HSE06@PBE run on zinc-blende SiGe (F-43m), (110) surface, slab thickness 5.9 Å, H-passivated finished: electron affinity = 2.9 eV
HSE06@PBE run on Mo₃S₄Se₂, 2D form finished: electron affinity = 3.5 eV
rSCAN run on C (Fd-3m), (111) surface, 8.2 Å film, hydrogen-capped finished: electron affinity = 0.7 eV
PBE+D3(BJ) run on trigonal trimagnesium dibismuthide, (11-20) surface, 9.4 Å thick film finished: electron affinity = 4.0 eV
PBE+D3(BJ) run on zinc-blende cadmium(II) selenide, (110) surface, 8.8 Å thick film finished: electron affinity = 4.4 eV; vs experiment: CdSe (hexagonal, P63mc): electron affinity 4.95 eV
DFT-PBE run on layered hexagonal aluminium nitride (P6₃/mmc), (10-10) surface, 17.2 Å thick film finished: electron affinity = 2.6 eV; vs experiment: AlN (wurtzite, P63mc): electron affinity 1.9 eV (298 K)
DFT-r2SCAN run on InGaPSb (P3m1), (11-20) surface, 6.4 Å thick film finished: electron affinity = 4.6 eV
PBE+D3 run on Ga₃PAs₂ (P6₃mc), (10-10) surface, 3.4 Å thick film finished: electron affinity = 3.3 eV
HSE06@PBE run on hexagonal perovskite caesium magnesium chloride, (11-20) surface, 7.5 Å thick film finished: electron affinity = 1.8 eV
DFT-PBEsol run on Pb4SO3, sheet finished: electron affinity = 2.7 eV
DFT-PBE run on ferroelectric lithium metaniobate, (11-20) surface, 10.3 Å thick film finished: electron affinity = 4.0 eV; vs experiment: LiNbO3 (R3c): electron affinity 1.5 eV
rev-vdW-DF2 run on SnBiSbTe₄ (R3m), 2D form, N = 2 layers (remark: doubtful) finished: electron affinity = 4.6 eV
PBE+D3 run on 4H-SnS2 (P63mc), sheet, 4 layers (remark: doubtful) finished: electron affinity = 5.4 eV; vs experiment: SnS2 (P-3m1): electron affinity 4.16 eV (single crystal, 300 K, slight surface contamination, possible band bending, XPS and IPES)
DFT (LDA) run on Y₄SeSTe₄ (Imm2), (100) surface, 6.7 Å thick film finished: electron affinity = 3.9 eV
r2SCAN+rVV10 run on Mo₂SeTe₃ (P2₁/m), 2D form, N = 2 layers finished: electron affinity = 3.8 eV
DFT-PBEsol run on GeSi₃ (C2/m), (100) surface, slab thickness 18.9 Å, H-passivated finished: electron affinity = 3.9 eV